Formula	Symmetry	Method	Remark	Highest zone-center phonon [cm⁻¹]
Ag2Ga2STe3	C2	r2SCAN	without LO-TO splitting	313